wurtzite aluminium nitride, (Ge_Al + Ca_Al) complex, charge -1, spin 1/2, about C1 symmetry, nucleus: Ge with 4 N at 1.88 to 2.01 Å, part of the defect and with the most spin / HSE06 hybrid DFT (remark: this charge is never the stable one) / C_Q(⁷³Ge) 49.1 MHz / asymmetry parameter of the electric-field-gradient (EFG) tensor 0.44 / spin-up minus spin-down electron count in the atom's Voronoi cell 0.286 electrons / spin-up minus spin-down s occupation in the atom's PAW sphere 0.127 electrons / local p-channel spin population (PAW-sphere projection) 0.055 electrons / atomic d spin population ρ_d (PAW sphere) 0.014 electrons
A-type lanthanum(III) oxide, (O_i + Ge_La) complex, charge 0, spin 1/2, about C1 symmetry, nucleus: Ge with 4 O at 1.76 to 1.78 Å, part of the defect, 3.1 Å from the atom with the most spin / DD-PBE0 on HSE06 geometries (remark: this charge is never the stable one) / C_Q(⁷³Ge) -11.5 MHz / spin-up minus spin-down electron count in the atom's Voronoi cell -0.003 electrons
α-Al2O3 (space group R-3c), C on O's site next to Ge on Al's site, charge +1, spin 1, about C1 symmetry, nucleus: Ge with 1 C at 1.86 Å and 5 O at 1.86 to 2.03 Å, part of the defect, 1.86 Å from the atom with the most spin / PBEsol on HSE06 geometries / C_Q(⁷³Ge) 67.3 MHz / spin-up minus spin-down electron count in the atom's Voronoi cell 0.008 electrons
argutite (germanium oxide), (H_i + As_Ge) complex, charge +1, spin 1/2, about C1 symmetry, nucleus: Ge with 6 O at 1.85 to 1.91 Å, 3.41 Å from the atom with the most spin / PBEsol on HSE06 geometries (remark: this charge is never the stable one) / C_Q(⁷³Ge) 15.3 MHz / spin-up minus spin-down electron count in the atom's Voronoi cell 0.007 electrons
monoclinic zirconium oxide, (Ge_Zr + Al_Zr) complex, charge 0, spin 1/2, about C1 symmetry, nucleus: Ge with 4 O at 1.80 to 1.83 Å, part of the defect, 2.7 Å from the atom with the most spin / r2SCAN on HSE06 geometries (remark: a lower, rearranged state exists) / C_Q(⁷³Ge) -43.9 MHz / spin-up minus spin-down electron count in the atom's Voronoi cell -0.006 electrons
low quartz (silicon dioxide), (K_i + Ge_Si) complex, charge 0, spin 1/2, about C1 symmetry, nucleus: Ge with 4 O at 1.83 to 1.90 Å, part of the defect and with the most spin / DD-PBE0 on HSE06 geometries (remark: this charge is never the stable one) / C_Q(⁷³Ge) -43.8 MHz / spin-up minus spin-down electron count in the atom's Voronoi cell 0.520 electrons
C-type yttrium(III) oxide, (H_i + Ge_Y) complex, charge +1, spin 1/2, on the Y site with 6 O at a mean 2.28 Å, about C1 symmetry, nucleus: Ge with 3 O at 1.81 to 1.85 Å, part of the defect and with the most spin / HSE06 hybrid DFT (remark: this charge is never the stable one) / C_Q(⁷³Ge) -21.1 MHz / asymmetry parameter of the electric-field-gradient (EFG) tensor 0.83 / spin-up minus spin-down electron count in the atom's Voronoi cell 0.346 electrons / spin-up minus spin-down s occupation in the atom's PAW sphere 0.172 electrons / local p-channel spin population (PAW-sphere projection) 0.148 electrons / atomic d spin population ρ_d (PAW sphere) 0.010 electrons
4H-carborundum (space group P63mc), (Ge_Si + F_C) complex, 4H polytype, charge 0, spin 1/2, on the hexagonal site of Si and the quasi-cubic site of C, about C1 symmetry, nucleus: Ge with 3 C at 1.95 to 2.06 Å, part of the defect, 3.53 Å from the atom with the most spin / DD-PBE0 on HSE06 geometries / C_Q(⁷³Ge) -24.1 MHz / spin-up minus spin-down electron count in the atom's Voronoi cell 0.007 electrons